Computed values

Calculations on (Nd, Ta) co-doped rutile TiO2 with 1 Nd and 1 Ta on Ti sites in 16 formula units (lowest-energy configuration found, relaxed at zero stress, space group Cm, ideal rutile axes a ≤ b, single domain, clamped, 0 K) with LDA (remark: the same calculation in r2SCAN+rVV10 missed its lab check; the rutile cell is partly reconstructed; the rutile cell can't hold a distortion that may lower it; the cell is polar, so this may be a frozen ferroelectric's response; undoped rutile TiO2 comes out much too soft) yield a lowest principal static k-value of 151, an intermediate principal static relative permittivity of 310 and a largest principal zero-frequency dielectric constant of 369.
Calculations on Si-doped wurtzite AlN with Si on 6.25% of cation sites and charge-compensating vacancies on 2.08% of cation sites ((0001) film, 0% biaxial strain, one Al44Si3N48 SQS, lowest-barrier unconstrained switching path found, 48 f.u.) with HSE06 on r²SCAN+rVV10 geometries yield a computed bandgap energy (at the transition state) of 4.2 eV.
Calculations on the silicon–hafnium complex (Si_N–Hf_Si) in beta-Si3N4 (charge +3, on the N site with 3 Si at 1.73 to 1.74 Å, atom: N with 4 Si at 1.85 to 1.87 Å, 4.5 Å from the defect) with r2SCAN (remark: the vacancy's electrons may be shared out unevenly) yield a QTAIM atomic charge of N in the ground state of -2.34 e and a N Bader charge variation ΔQ with respect to the perfect lattice of -0.03 e.
Calculations on dissolved Rh in RuAl (space group Pm-3m) (rich limits set by the pure elements or spontaneous vacancies, ignoring other compounds) with r2SCAN (remark: this method missed its lab check; this route is in doubt) yield a Ru-rich equilibrium activation enthalpy of diffusion via V_Al, with its most stable site as the zero of energy of 7.28 eV and an Al-rich equilibrium activation enthalpy of diffusion via V_Al, with its most stable site as the zero of energy of 11.55 eV.
With transition-state theory with Eckart tunneling on PW6B95-D3(BJ)//ωB97X-D3(BJ), we obtain for Sb(N(CH3)2)3(g) + NH2(g) → Sb(CH3NCH2)(N(CH3)2)2(g) + NH3(g) a log10 of the high-pressure-limit rate constant (cm³ molecule⁻¹ s⁻¹) at 100 °C of -13.2, a log10 of the high-pressure-limit rate constant (cm³ molecule⁻¹ s⁻¹) at 200 °C of -13.2, a log10 of the high-pressure-limit rate constant (cm³ molecule⁻¹ s⁻¹) at 300 °C of -13.1 and a log10 of the high-pressure-limit rate constant (cm³ molecule⁻¹ s⁻¹) at 400 °C of -13.1.
Calculations on Si2H6* → 2 SiH3* on Si-terminated NiSi2(111) with 15.6 nm⁻² of preadsorbed Si (cell cross-section 1.15 nm^2) with optB88-vdW//rev-vdW-DF2 (remark: the same calculation in rev-vdW-DF2 missed its lab check on clean surfaces' barriers) yield a forward activation barrier from the adsorbed reactant of 1.21 eV, an Ea,app (from the gas-phase reactant) of 0.82 eV and a transition-state destabilisation relative to the clean surface, both energies referenced to the gas (positive = less stable) of 0.33 eV.
Calculations on F interstitial in amorphous In-Zn-O (In:Zn = 1:1) with HSE06 (remark: a learned potential made the glass; not checked against measurements; a lower hop is often missed; one hop doesn't show how mobile it is) yield a standard deviation over sites of the lowest single-hop barrier for F migration, charge -1 of 0.43 eV.
Calculations on the carbon–beryllium complex (C_N–Be_B) in h-BN (space group P6_3/mmc) (at the measured lattice, charge 0, spin 1, about C2v symmetry, nucleus: N with 2 B at 1.41 to 1.42 Å and 1 Be at 1.51 Å, 2.75 Å from the atom with the most spin, mean of 2 alike) with HSE06 (remark: the ground state is unsure) yield a smallest-magnitude principal value of the ¹⁴N hyperfine tensor of 2.04 MHz, a ¹⁴N A-tensor eigenvalue of intermediate magnitude of 2.50 MHz, a ¹⁴N HFC tensor principal value of greatest magnitude of 6.00 MHz and a core-polarization correction to the ¹⁴N Fermi-contact hyperfine coupling of -1.20 MHz.
With LAK on r²SCAN geometries, we obtain for a Ga atom (bonded to 4 O at 1.83 to 1.89 Å) in amorphous indium-gallium oxide (1:5 In:Ga) (defect-free quenched configuration #5) (remark: such values missed their lab check; a learned potential made the glass; the sign means little, as η is near 1) a C_Q (e²qQ/h) of ⁷¹Ga of 9.1 MHz.
With TASK, we obtain for a missing Ge atom close to the SiO2/Ge(001) heterointerface (0.8 Å into the Ge from interface 1, at a site bonded to 2 Ge + 2 O) (remark: one site in one model; includes a wider rearrangement of the stack; the carrier is trapped on other atoms nearby; not converged with the cell's size; the same calculation in HSE06 missed its lab check) an effective Hubbard correlation energy U of the defect at charge 0 of 0.46 eV.
Calculations on an isolated neutral Ta–Hg atom pair (energetically lowest electronic state obtained) with scalar-relativistic r²SCAN yield an energy of the second-lowest electron configuration found relative to the lowest at r = 0.45 Å of 0.08 eV, an energy of the second-lowest electron configuration found relative to the lowest at r = 0.6 Å of 0.80 eV, an energy of the second-lowest electron configuration found relative to the lowest at r = 0.7 Å of 0.04 eV, an energy of the second-lowest electron configuration found relative to the lowest at r = 0.8 Å of 0.12 eV, an energy of the second-lowest electron configuration found relative to the lowest at r = 0.9 Å of 0.33 eV and an energy of the second-lowest electron configuration found relative to the lowest at r = 1 Å of 0.66 eV.
With r²SCAN on rescaled PBEsol geometries, we obtain for an isolated [10-10] nanowire with a diameter of 1.19 nm, made of Co (space group P6_3/mmc) (46 atoms/cell) (remark: this method missed its lab check on elements' work functions) a Φ of 4.40 eV.
Calculations on the reactant complex of the gas-phase oxidative addition Ru(C2H5)Cp(CO) + PH3 → RuH(C2H5)(PH2)Cp(CO) (singlet) with ωB97M-V//ωB97X-D3(BJ) (remark: not checked against measurements) yield an enthalpy relative to the separated reactants at 298 K of -105.6 kJ/mol.
Calculations on the surface reaction CHCHCCHCO_ads → CHCHCCHC_ads + O_ads on single-crystal Ir(100) with optB88-vdW//rev-vdW-DF2 (remark: not checked against measurements) yield a reaction energy with each species adsorbed separately of 0.18 eV.
With LAK on r²SCAN geometries, we obtain for an H atom (of a hydroxyl; nearest O at 0.979 and 2.00 Å; its O has Ga at 2.07 Å (which has 5 O), In at 2.12 Å (4 O)) at interstitial H (charge +1; as a hydroxyl; nearest metals Ga at 2.5 Å, In at 2.6 Å, In at 2.7 Å, Ga at 2.9 Å and Zn at 3.0 Å) in a-In–Ga–Zn–O with cation ratio In:Ga:Zn = 1:1:2 (remark: such values missed their lab check, which had only other elements; a learned potential made the glass) a ²H QCC (C_Q) of 0.255 MHz and a ηQ of 0.07.
Calculations on an MFM capacitor at V = 0 (film: Pca21 Hf0.5Zr0.5O2 (001), both electrodes: Mo (110)) (8 cation planes thick, ordered alloy, bcc Mo strained to fit the film, abrupt single-domain model, polarization counted from cubic fluorite, with Mg in place of all the outermost cations and 1 O removed for each outermost cation at its top interface, at the top electrode) with r²SCAN+rVV10 (remark: this method missed its lab check; includes any change in the interface's bonding) yield a change in electron barrier height on polarisation reversal (pointing away from the electrode minus towards it) of 0.18 eV and an effective interfacial screening length of 0.016 Å.
With PBEsol on r²SCAN geometries, we obtain for Sc on Mo's site in MoP (space group P-6m2) (remark: not checked against measurements) a Sc impurity formation energy, referenced to bulk Sc and bulk Mo of -0.53 eV.
Calculations on the band of the Hf-N stretch of N bonded to two C and Hf (mixed with the rock of CH3 bonded to N; symmetric N-C stretch of CH3 bonded to N; the higher in wavenumber of 2 such; one mode per cell) at the reacting site after the step HfCp(NMe2)3 → Hf(C5H5)(NMe2)2* + NMe2* on clean Si(100)-p(2×2) with buckled dimers (supercell cross-section 1.2 nm²) with rev-vdW-DF2 (remark: not checked against measurements; the product may have lower forms) yield an IR intensity per cell with the field normal to the surface of 2.2 km/mol.
With ωB97X-D3(BJ), we obtain for gaseous Co(EtCp)(OH) (name: (ethylcyclopentadienyl)(hydroxo)cobalt) a Hirshfeld atomic charge of Co of 0.36 e, a Hirshfeld charge of the ethylcyclopentadienyl group of -0.07 e, a Hirshfeld charge on the OH ligand of -0.29 e, a Hirshfeld spin density on Co of 2.57, a Hirshfeld-partitioned spin on the EtCp ligand of 0.26 and an integrated spin density on the OH ligand (Hirshfeld partitioning) of 0.17.
With ωB97X-D3(BJ), we obtain for the gas-phase oxidative addition Rh(MeCp) + SiH4 → RhH(MeCp)(SiH3) a q(Rh) (Hirshfeld, reactant 1) of 0.23 e, a length of the reacting Si–H bond in the second reactant of 1.48 Å, a MBO of the reacting Si–H bond in reactant 2 of 0.96 and a Hirshfeld atomic charge q(Si) in the second reactant of 0.29 e.
Calculations on the gas-phase dissociative electron attachment e⁻ + MnCp(CO)2(N2) → Mn(CO)2(N2)⁻ + Cp with r²SCAN-D4//ωB97X-D3(BJ) (remark: not checked against measurements; the double hybrid and the other functionals disagree; a ground state's spin is unsure) yield a thermodynamic energy threshold E_thr at 0 K of 3.22 eV.
With HSE06 ΔSCF on r²SCAN geometries, we obtain for B on Si's site next to Cl on C's site in 4H-SiC (space group P63mc) (4H polytype, charge 0, on the C site with 4 Si at 1.88 to 1.90 Å and the Si site with 4 C at 1.88 to 1.89 Å, atom: B with 3 C at 1.64 to 1.65 Å, part of the defect) (remark: such values missed their lab check, which had only other elements) a B 1s XPS chemical shift vs. B on the Si site (q = -1) of 0.61 eV.
With r2SCAN, we obtain for the yttrium–nitrogen complex (Y_Al–N_O) in alpha-Al2O3 (space group R-3c) (in the q = +1 charge state) (remark: such values missed their lab check, which had only other elements) a ΔEB(Al 2p) w.r.t. perfect bulk (initial-state approx., 1 atom, 2.2 Å from defect center) of 0.36 eV, a ΔEB(Al 2p) w.r.t. perfect bulk (initial-state approx., 1 atom, 2.3 Å from defect center) of 0.33 eV, a ΔEB(Al 2p) w.r.t. perfect bulk (initial-state approx., 1 atom, 2.4 Å from defect center) of 0.44 eV, a ΔEB(Al 2p) w.r.t. perfect bulk (initial-state approx., 1 atom, 3.7 Å from defect center) of 0.43 eV and a ΔEB(Al 2p) w.r.t. perfect bulk (initial-state approx., 1 atom, 4.7 Å from defect center) of 0.88 eV.
Calculations on an O atom (bonded to 3 Hf at 2.09 to 2.17 Å; 4.8 Å from the defect's centre; 3.3 Å into the amorphous HfO2 from the SiO2/HfO2 interface nearest the channel's upper face) at an O vacancy (charge 0; 2.7 Å into the amorphous HfO2 from the SiO2/HfO2 interface nearest the channel's upper face) in a stack of HfO2/SiO2 gate stack on Si(001) with PBEsol ΔSCF on HSE06 geometries (remark: atoms' shifts narrowly missed their lab check; one small model of the interface; a final state kept from drawing electrons into an empty level; includes this model's interface dipole) yield an O 1s core-electron binding energy (CEBE) minus its mean inside the amorphous SiO2 on the channel's top face without the defect of -1.55 eV, an O 1s initial-state shift relative to the mean line in the amorphous SiO2 atop the channel, without the defect of -0.19 eV and a final-state (screening) part of the O 1s shift relative to the mean line inside the amorphous SiO2 on the channel's upper face without the defect of -1.36 eV.